The I_Te defect (3-fold site) in LaMnOTe2 [C2/m] (1 in 12) was studied in PBEsol (remark: not the ground state), where its density of states within about 0.4 eV of the Fermi level equals 0.383 states/eV per atom, its net spin moment of the cell equals 24.96 μB and its largest spin moment on one atom equals 3.822 μB. Hf6CuTe2 [P-62m] was studied in vdW-DF3-opt1 (remark: doubtful: it includes the strain energy of another functional's geometry), where its energy of formation equals -0.40 eV per atom. Within SevenNet-l3i5 (machine-learned potential), Ni4Pd [I4/m] is found to have a bulk modulus of 190 GPa. Within r²SCAN, Al substituting for Ge in LaAg2SnGe [I4mm] (1 in 5) is found to have a density of states within about 0.4 eV of the Fermi level of 0.283 states/eV per atom.